Calculated properties

formula & space group & system & functional & result \\
\hline
Sn2GeSi & Cm & neutral Si vacancy (site 3 of 3), 24-atom cell & r²SCAN & density of states within about 0.4 eV of the Fermi energy 0.183 states/eV per atom \\
hexagonal Hf$_{2}$Ta$_{2}$AlC$_{3}$ & P6$_{3}$/mmc, #194 & zirconium on the hafnium site (ZrHf), x_Zr = 25% & HSE06 & density of states within about 0.4 eV of the Fermi energy 0.215 states/eV per atom \\
hexagonal ZrAuIn & P6$_{3}$mc, #186 & tungsten on the zirconium site (WZr), 1 of 12 replaced & r2SCAN+SOC & density of states within about 0.4 eV of the Fermi energy 0.365 states/eV per atom \\
monoclinic HfLi$_{2}$Au$_{2}$Hg & Cm, #8 & - & WC & density of states within about 0.4 eV of the Fermi energy 0.381 states/eV per atom \\
trigonal Nb$_{2}$WMoSe$_{8}$ & P3m1, #156 & - & rMS-RPBEl & density of states within about 0.4 eV of the Fermi energy 0.385 states/eV per atom \\
Cu6NbWTe8 & P-4m2 & neutral Te interstitial, 32-atom cell & BEEF-vdW & density of states within about 0.4 eV of the Fermi energy 0.314 states/eV per atom \\
PdNiTe & Pnma & - & PBEsol & density of states within about 0.4 eV of the Fermi energy 0.498 states/eV per atom \\
hexagonal ScO & P6$_{3}$/mmc, #194 & fluorine on the oxygen site (FO), 1 of 18 replaced & PBEsol & density of states within about 0.4 eV of the Fermi energy 0.344 states/eV per atom \\
tetragonal Ba$_{4}$Ca$_{3}$Mg & P4/mmm, #123 & - & HISS & density of states within about 0.4 eV of the Fermi energy 1.102 states/eV per atom \\
Ta2Nb3VC3 & P3m1 & - & r²SCAN & density of states within about 0.4 eV of the Fermi energy 0.379 states/eV per atom \\
monoclinic Pt$_{2}$AgAuGa$_{4}$ & Pm, #6 & - & optPBE-vdW & density of states within about 0.4 eV of the Fermi energy 0.304 states/eV per atom; enthalpy of mixing ΔH$_{mix}$ from the Pmc21 end members PtAuGa$_{2}$ and PtAgGa$_{2}$ -3.246 meV atom⁻¹ \\
TiIrCoAl & P4mm & neutral Ir vacancy, 32-atom cell & HSE06 & density of states within about 0.4 eV of the Fermi energy 0.313 states/eV per atom \\
Ni2Cu5Al & Pbam & neutral Al-on-Ni antisite, 32-atom cell & HSEsol & density of states within about 0.4 eV of the Fermi energy 0.271 states/eV per atom \\
cubic Fe$_{11}$Si$_{5}$ & Pm$\bar{3}$m, #221 & lead on the silicon site (PbSi) (site 3 of 3), 1 of 10 replaced & OFR2 & density of states within about 0.4 eV of the Fermi energy 0.764 states/eV per atom; spin polarization near E$_{F}$ 38.26 %; total spin magnetic moment of the cell 25.19 μB; max. atomic spin moment m$_{s}$ 2.648 μB \\
tetragonal CaScTiPt$_{2}$ & I$\bar{4}$m2, #119 & - & HISS & density of states within about 0.4 eV of the Fermi energy 0.579 states/eV per atom \\
tetragonal Hf$_{2}$Si & I4/mcm, #140 & - & rev-vdW-DF2 & density of states within about 0.4 eV of the Fermi energy 0.468 states/eV per atom \\
LaRu2Ga2B & P4/mmm & Cd substituting for Ga, 1 in 8 & r²SCAN & density of states within about 0.4 eV of the Fermi energy 0.351 states/eV per atom \\
Ti3Bi & C2/c & Hf substituting for Ti (10-fold site), 1 in 24 & HISS & density of states within about 0.4 eV of the Fermi energy 0.624 states/eV per atom \\
Sc2Pd2Sn & P4/mbm & - & HISS & density of states within about 0.4 eV of the Fermi energy 0.405 states/eV per atom \\
tetragonal Ba$_{2}$MgCu$_{3}$As$_{4}$ & P$\bar{4}$m2, #115 & neutral copper vacancy (VCu) (5-fold site), 30-atom supercell & HSE06 & density of states within about 0.4 eV of the Fermi energy 0.215 states/eV per atom \\
hexagonal MgCo$_{6}$AsP$_{3}$ & P$\bar{6}$m2, #187 & manganese on the cobalt site (MnCo) (4-fold site), 1 of 18 replaced & PBEsol & density of states within about 0.4 eV of the Fermi energy 0.642 states/eV per atom \\
Co2HfSi2 & I4/mmm & - & r2SCAN+rVV10 & density of states within about 0.4 eV of the Fermi energy 0.465 states/eV per atom \\
MgAgZn2 & I4/mmm & Ga substituting for Zn, 1 in 16 & PBEsol & density of states within about 0.4 eV of the Fermi energy 0.274 states/eV per atom \\
TaCo & P63/mmc & neutral Ta-on-Co antisite, 36-atom cell & PBEsol & density of states within about 0.4 eV of the Fermi energy 1.085 states/eV per atom \\